Within DFT (r2SCAN), N at the [001] Σ13 (510) symmetric tilt grain boundary in fcc Cu (best interstitial site found, one segregated atom per 0.98 nm² of boundary plane) (remark: this method missed its lab check) is found to have a segregation energy from an interstitial site in bulk Cu (negative if bound) of -1.08 eV.